| Formula | Symmetry | System | Theory | Remark | Result |
|---|---|---|---|---|---|
| Pt$_{2}$Ni$_{8}$Ga(001) | C2/m, No. 12 | film 10.9 angstroms in thickness | r²SCAN | - | mean distance to the nearest neighbour 2.454 Å; distance between the film's outermost nuclei 10.03 Å; shortest distance between two atoms 2.393 Å |
| Ni$_{9}$Si$_{2}$Sb | P4/mmm, No. 123 | neutral Sb-on-Si antisite defect (SbSi), calculated in a cell of 48 atoms | r²SCAN | - | mean outward shift of the defect site's first shell of neighbours 0.082 Å; largest shift of a host atom 0.093 Å |
| BaZn$_{2}$(110) | Imma, No. 74 | film 4.2 angstroms in thickness | r²SCAN | - | work function 2.3 eV |
| RbBrCl$_{2}$ | P6$_{3}$/mmc, No. 194 | Se-on-Br substitution (SeBr), substituted fraction x = 1/8 | DD-RSH-CAM | doubtful | theoretical widest gap near the Fermi level 4.012 eV |